First-principles data

Task: estimate the HSE06 hybrid DFT result for thallium on the gallium site (site 1 of 2) in Al2 As6 Ga3 In1 [C2] (sublattice concentration 1/12) (remark: doubtful: it includes the strain energy of another functional's geometry).
Answer: substitution energy 1.16 eV

Task: estimate the PET-OMat-S (machine-learned potential) result for iron on the vanadium site (site 2 of 2) in Ir3 Pt3 V2 [P-6m2] (sublattice concentration 1/6).
Answer: substitution energy 1.58 eV

Task: estimate the DFT-LDA result for tantalum on the niobium site in ordered NbGa1.5Al1.5 [P-4m2] (sublattice concentration 1/8) (remark: doubtful: it includes the strain energy of another functional's geometry).
Answer: substitution energy 0.49 eV

Task: estimate the r2SCAN+D3(BJ)-ATM result for sodium on the calcium site in CaAl2O4 (monocalcium aluminate) [P2_1/m] (sublattice concentration 1/4).
Answer: substitution energy 5.22 eV

Q: What does r2SCAN meta-GGA give for scandium on the titanium site in Hf1 Mo1 Si6 Ti1 [P2] (sublattice concentration 1/4)?
A: The substitution energy is 0.71 eV.

Task: estimate the PET-OMat-S (machine-learned potential) result for Bi substituting for Se (site 9 of 9) in Ta4MoSSe9 [Cm] (1 in 27) (remark: doubtful: it includes the strain energy of another functional's geometry).
Answer: substitution energy 1.53 eV

Task: estimate the r2SCAN+rVV10 result for chromium on the vanadium site in CsCl-type VRu (sublattice concentration 1/16) (remark: doubtful: the cells may be in different spin or electronic states, so their differences needn't come from the stated change).
Answer: substitution energy -0.44 eV

Task: estimate the SevenNet-l3i5 (machine-learned potential) result for arsenic on the sulfur site (site 4 of 4) in Ag1 S2 [Cc] (sublattice concentration 1/24).
Answer: substitution energy 0.44 eV

Task: estimate the SevenNet-0 (machine-learned potential) result for tantalum on the titanium site in Al2 Co4 Nb1 Ti1 [P-4m2] (sublattice concentration 1/4).
Answer: substitution energy 0.67 eV

Q: What does GGA-PBEsol give for calcium on the indium site in cubic indium arsenide [F-43m] (sublattice concentration 1/16) (remark: doubtful)?
A: The substitution energy is -0.21 eV.

Q: What does MS-B86bl give for tin on the indium site in Ga5 In1 S6 [P3m1] (sublattice concentration 1/4) (remark: doubtful: it includes the strain energy of another functional's geometry)?
A: The substitution energy is 1.53 eV.

Q: What does HSE06 hybrid DFT give for cadmium on the gallium site (site 3 of 4) in Ga6 P1 Sb5 [Pmm2] (sublattice concentration 1/24) (remark: doubtful)?
A: The substitution energy is 1.03 eV.

Task: estimate the r2SCAN+D3(BJ)-ATM result for zirconium on the lanthanum site in Bi1 La1 Na2 Te4 [P2/m] (sublattice concentration 1/4).
Answer: substitution energy 2.48 eV

Task: estimate the PBEsol+D3 result for As substituting for S in Cd4SSe3 [Pmm2] (1 in 4) (remark: doubtful: it includes the strain energy of another functional's geometry).
Answer: substitution energy 2.56 eV

Q: What does GGA-PBEsol give for gallium on the antimony site in In1 Pd2 Sb1 [P-6m2] (sublattice concentration 1/8) (remark: doubtful)?
A: The substitution energy is 0.07 eV.

Q: What does WC give for Zn substituting for Fe in Fe2TlSe2 [I4/mmm] (1 in 10) (remark: doubtful: it includes the strain energy of another functional's geometry)?
A: The substitution energy is -0.42 eV.